Q: What does r2SCAN+rVV10 give for C5H7BrO2Pd in P-1?
A: The hole effective mass at 18° from the a* axis is 1.3 m₀ and the effective hole mass along a direction 16 degrees from the crystallographic b axis is 8.0 m₀.

Experimentally, Y4GeO8 (phase not stated) has a refractive index of 1.887.
Q: What does r2SCAN shifted to the HSE06 gap give for Y4GeO8 in Pnma?
A: The refractive index along the a axis at 589 nm is 1.91, the b-axis refractive index at 589 nm is 1.90 and the index of refraction along c at a wavelength of 589 nm is 1.95.

Q: What does r²SCAN give for Cu₈Sc₃La in P3m1, #156?
A: The L* value is 80, the a* is 0.00, the CIELAB b* is 10 and the chroma (C*_ab) is 10.

Q: What does r2SCAN+rVV10 give for C₁₄H₇N₄O₁₂Rb in P1̄, #2?
A: The average Bader volume of Rb is 25.0 Å³, the average Bader volume of C is 9.1 Å³, the average Bader volume of O is 16.5 Å³, the average Bader volume of N is 7.1 Å³ and the average Bader volume of H is 4.7 Å³.

Task: estimate the r2SCAN+U+rVV10 result for V3Cl8 in C2/m.
Answer: average volume per atom 23 Å³ per atom

Task: estimate the HSE result for Rb₃GeF₇ in R3̄m, #166.
Answer: theoretical E_g (direct) 6.56 eV and theoretical E_g^SOC 6.55 eV

Q: What does r2SCAN+rVV10 give for C₁₅H₁₂N₆OPbS₂ in P1̄, #2?
A: The average volume per atom is 12 Å³ per atom.

Q: What does r2SCAN+rVV10 give for C₁₉H₁₈N₂O in P1̄, #2?
A: The theoretical band gap E_g is 2.3 eV.